DFT results

Crystal & Symmetry & Functional & Density of states at the Fermi energy [per eV per atom] \\
\hline
Ba$_{4}$PdTeI$_{2}$ & #10 & r2SCAN+rVV10 & 0.51 \\